[PBEsol on HSE06 geometries] alpha-Al2O3, C_O–Ga_Al complex, q = 0, S = 1, approximate C1 symmetry: total spin-up minus spin-down population of the Al atoms = 0.18 electrons, total spin-up minus spin-down population of the C atoms = 1.34 electrons, total spin-up minus spin-down population of the Ga atoms = 0.03 electrons, total spin-up minus spin-down population of the O atoms = 0.46 electrons